First-principles data

With DFT (r2SCAN), we obtain for Sn substituting for Bi in a sheet of SiBiTe3 (1 in 6) (remark: doubtful) a net μ$_{spin}$ per cell of 0.500 μB and a highest spin moment of any atom of 0.074 μB. With DFT-PBEsol, we obtain for Ca substituting for Y in Sr3YRhO6 (space group R-3c) (1 in 4) a net μ$_{spin}$ per cell of 0.955 μB and a highest spin moment of any atom of 0.185 μB. With DFT-PBEsol, we obtain for Pd substituting for Co (site 2 of 2) in RhCo2Ni3Al6 (space group Amm2) (1 in 4) (remark: doubtful) a net μ$_{spin}$ per cell of 0.838 μB. Calculations on Hg substituting for In in InGaSe2 (space group Pmma) (1 in 8) with DFT (LDA) (remark: doubtful) yield a net μ$_{spin}$ per cell of 0.000 μB and a highest spin moment of any atom of 0.000 μB.